We ran r²SCAN+U+rVV10 on KMgMoCl6 (space group P-31c) and found that its in-plane electron effective mass m*_ab is 13 mₑ.